Crystal, Symmetry, Case, Theory, Result
ZrTiS4, P2/m, "sheet, 1 layer", DFT (r2SCAN), CBM depth below vacuum 5.7 eV
CrAl5, C2/c, "Mo substituting for Cr, 1 in 6", DFT (PBEsol), energy of substitution -0.8 eV
Sr2ZnTe2F2, "P-4m2, no. 115", "bromine atom occupying a fluorine lattice site (site 2 of 2), 1 out of 8", optB86b-vdW, calculated largest eigenvalue gap in the neighborhood of the Fermi level 1.633 eV; calculated E_gap (HOMO-LUMO) 1.633 eV
infinite-layer CaCuO2, -, "iron atom occupying a calcium lattice site, 1 out of 8", hybrid DFT (HSE06), largest single-site spin moment (m_max) 4.153 μ_B